GGA-PBEsol predicts that Cl on the S site in trigonal PdS (palladium monosulfide) [P-3m1] ((0001)-oriented, in-plane biaxial strain of +2%, 1 of 18 sites doped) has a substitution energy of 0.22 eV.
r²SCAN gives cubic Rb2ReCl6 [Fm-3m] (remark: not the ground state) a largest spin moment on one atom of 2.065 μB.
r²SCAN predicts that the (100) surface of InBi3Te4 [I4/mmm] (6.4 Å film) has a surface energy of 0.24 J/m2.
GGA-PBEsol gives rhombohedral Li5Tl2 [R-3m] a density of states within about 0.4 eV of the Fermi level of 0.348 states/eV per atom.
PET-OMat-S (machine-learned potential) predicts that Fe4Si7Ge [Imm2] has a transverse speed of sound in a polycrystal of 3.602 km/s and an elastic Debye temperature of 484.6 K.
HSE predicts that a neutral La interstitial in Ba4La3YTe8 [R-3m] (32-atom cell, from the pure elements) (remark: doubtful: it includes the strain energy of another functional's geometry) has a formation energy of 2.88 eV.
HSE gives the (110) surface of Ti3Pd2 [P4/mmm] (6.0 Å film) (remark: doubtful: it includes the strain energy of another functional's geometry) a surface energy of 1.70 J/m2.
PBEsol+DMFT predicts that a neutral vacant Pt site in tetragonal PtNi4 [I4/m] (30 atoms/cell) has a largest lasting moment of a d shell in the paramagnet of 0.431 μB and a largest instantaneous moment of a d shell of 1.055 μB.
PBEsol+D3(BJ) gives monoclinic MgCu2SiS2TeSe [Cm] a theoretical band gap of 1.08 eV.
r²SCAN gives the (10-10) surface of Y3CoAl3Sn2 [P-62m] (18.6 Å film) a surface energy of 1.05 J/m2.
r²SCAN predicts that tetragonal Fe2PdNi [I4/mmm] has a density of states within about 0.2 eV of the Fermi level of 0.598 states/eV per atom, a mean Fermi velocity of 4.982 10⁵ m/s, a spin polarisation near the Fermi level of -55.92 %, a shear modulus (Hill average) of 67.91 GPa, a Young's modulus (Hill average) of 181.4 GPa and an elastic constant C11 of 219.9 GPa.
HSE predicts that Br on the O site (6-fold site) in orthorhombic BaMg2O3 [Immm] (6.67% Br substitution) has a theoretical widest gap near the Fermi level of 4.571 eV and a theoretical gap between filled and empty levels of 0.000 eV.
r²SCAN predicts that cubic MgNi2Al [Fm-3m] has a volume of 12.5 Å³/atom.
GGA-PBEsol gives a (110)-oriented monoclinic In6P2As3Sb surface [P2/m] (10.3 Å thin film) a density of states within about 0.2 eV of the Fermi level of 0.267 states/eV per atom.
HSE06+D3(BJ) gives Sb substituting for Sn in HfTaSn2S8 [C2/m] (1 in 4) a substitution energy of 1.44 eV.
Experimentally, undoped BiTaO4 (phase not stated) has a band gap of 2.7 eV. DFT-LDA predicts that a neutral vacant Ta site in orthorhombic BiTaO4 (bismuth orthotantalate) [Pnc2] (24 atoms/cell) has a theoretical widest gap near the Fermi level of 1.518 eV and a theoretical gap between filled and empty levels of 0.000 eV.
HSE predicts that Sb on the Si site in stannite Cu2HgSiTe4 [I-42m] (site fraction 1/5) has a theoretical widest gap near the Fermi level of 0.551 eV and a theoretical gap between filled and empty levels of 0.000 eV.
GGA-PBEsol gives Si on the Ga site in tetragonal GaAl2AsSb2 [I-4m2] (site fraction 1/5) a substitution energy of 1.33 eV.
HISS+SOC gives a (11-20)-oriented hexagonal HfZrB4 surface [P6/mmm] (9.4 Å thin film) a work function of 4.18 eV.
GGA-PBEsol gives Hf on the Sc site in tetragonal MgY2ScC [P4/mmm] (site fraction 1/6) a substitution energy of 0.08 eV.
PBE0 predicts that Zn on the Al site (site 2 of 2) in rhombohedral InAlO3 [R3] (site fraction 1/8) (remark: doubtful: the result may have an error that comes from the set-up or the analysis) has a theoretical gap between filled and empty levels of 0.000 eV.
HSE gives trigonal Li2BaSrBi2 [P-3m1] a formation energy of -0.98 eV/atom.
HSEsol gives a neutral vacant Au site (next to 6 Ag and 6 Au) in trigonal Au2Ag7InSn2 [P3m1] (48 atoms/cell) a density of states within about 0.4 eV of the Fermi level of 0.270 states/eV per atom.
M06-SX predicts that B2PN [Amm2] (remark: doubtful: it includes the strain energy of another functional's geometry) has an energy of mixing from BN and BP in the Fmm2 structure of 440.6 meV/atom.